{"compound": "orthorhombic NbSnSb(111)", "space_group": "Fmmm", "method": "r2SCAN+rVV10", "surface formation energy [J/m^2]": 1.30}
{"compound": "AlB2-type niobium diboride(11-22)", "space_group": "P6/mmm", "method": "r²SCAN", "surface formation energy [J/m^2]": 2.07}
{"compound": "cubic NiAsSe(210)", "space_group": "P2₁3", "system": "nonmagnetic calculation", "method": "r²SCAN", "surface formation energy [J/m^2]": 0.70}
{"compound": "orthorhombic CaCu₂(121)", "space_group": "Imma", "method": "GGA-PBE", "surface formation energy [J/m^2]": 0.78}
{"compound": "Y2MgGa2", "space_group": "P4/mbm", "system": "(001) surface", "method": "GGA-PBE", "surface formation energy [J/m^2]": 1.27}
{"compound": "beta-USi2", "space_group": "P6/mmm", "system": "(10-10) surface", "method": "GGA-PBE", "surface formation energy [J/m^2]": 1.28}
{"compound": "cubic trilithium phosphide(311)", "space_group": "Fm-3m", "method": "r2SCAN+rVV10", "remark": "perhaps lowered by a distortion", "surface formation energy [J/m^2]": 0.82}
{"compound": "tetragonal La₂AuO₂(103)", "space_group": "I4/mmm", "method": "r2SCAN+rVV10", "surface formation energy [J/m^2]": 0.86}
{"compound": "tetragonal Rb₂Yb₅Si₁₂(001)", "space_group": "P-4m2", "method": "r2SCAN+rVV10", "surface formation energy [J/m^2]": 0.10}
{"compound": "CsCl-type LaAg(111)", "method": "r²SCAN", "surface formation energy [J/m^2]": 0.92}
{"compound": "Li2Pd", "space_group": "P6/mmm", "system": "(10-10) surface", "method": "r²SCAN", "surface formation energy [J/m^2]": 0.74}
{"compound": "hexagonal tripotassium antimonide(10-10)", "method": "r2SCAN+rVV10", "surface formation energy [J/m^2]": 0.26}
{"compound": "Li2AcRh3", "space_group": "P6/mmm", "system": "(10-10) surface", "method": "r²SCAN", "surface formation energy [J/m^2]": 1.17}
{"compound": "tetragonal PdPt₄Si(001)", "space_group": "I4/mcm", "system": "different surface termination", "method": "r²SCAN", "surface formation energy [J/m^2]": 1.58}
{"compound": "rhombohedral CoAuO₂(01-15)", "space_group": "R-3m", "system": "nonmagnetic calculation", "method": "r²SCAN", "surface formation energy [J/m^2]": 1.52}
{"compound": "L10 PtZn(102)", "space_group": "P4/mmm", "method": "r²SCAN", "surface formation energy [J/m^2]": 1.68}
{"compound": "MgCuGe", "space_group": "P4/nmm", "system": "(001) surface", "method": "GGA-PBE", "surface formation energy [J/m^2]": 0.77}
{"compound": "orthorhombic CaAg₂(121)", "space_group": "Imma", "method": "r²SCAN", "surface formation energy [J/m^2]": 0.73}
{"compound": "LiMgAuSn", "space_group": "F-43m", "system": "(111) surface", "method": "r²SCAN", "surface formation energy [J/m^2]": 0.57}
{"compound": "BaInSnH", "space_group": "P3m1", "system": "(0001) surface", "method": "r2SCAN+rVV10", "remark": "may be polar", "surface formation energy [J/m^2]": 0.73}
{"compound": "orthorhombic CaGe(010)", "space_group": "Cmcm", "method": "r²SCAN", "surface formation energy [J/m^2]": 0.53}
{"compound": "cubic Pa₃SnB(111)", "space_group": "Pm-3m", "method": "r2SCAN+rVV10", "surface formation energy [J/m^2]": 1.74}
{"compound": "rhombohedral CoAl₃O₆(0001)", "space_group": "R3", "system": "nonmagnetic calculation", "method": "r²SCAN", "remark": "may be polar", "surface formation energy [J/m^2]": 2.16}
{"compound": "cubic Sc₃PbH(100)", "space_group": "Pm-3m", "method": "r2SCAN+rVV10", "surface formation energy [J/m^2]": 1.23}
{"compound": "hexagonal BaNi(10-11)", "space_group": "P6₃/mmc", "system": "nonmagnetic calculation", "method": "GGA-PBE", "remark": "perhaps lowered by a distortion", "surface formation energy [J/m^2]": 0.59}
{"compound": "hexagonal LiPt₃P(21-31)", "space_group": "P-62m", "method": "r²SCAN", "surface formation energy [J/m^2]": 1.18}
{"compound": "trigonal stannic oxide(0001)", "space_group": "P-3m1", "method": "rev-vdW-DF2", "surface formation energy [J/m^2]": 0.13}
{"compound": "orthorhombic BaCaSi(201)", "space_group": "Pnma", "method": "r2SCAN+rVV10", "surface formation energy [J/m^2]": 0.76}
{"compound": "half-Heusler LiCdAs", "space_group": "F-43m", "system": "(331) surface", "method": "r2SCAN+rVV10", "surface formation energy [J/m^2]": 0.70}
{"compound": "AgCuO2", "space_group": "C2/m", "system": "(100) surface", "method": "r2SCAN+rVV10", "surface formation energy [J/m^2]": 0.52}
{"compound": "tetragonal SrRhGe₃(101)", "space_group": "I4mm", "method": "r²SCAN", "surface formation energy [J/m^2]": 1.01}
{"compound": "orthorhombic RePt(100)", "space_group": "Pmma", "method": "GGA-PBE", "surface formation energy [J/m^2]": 2.18}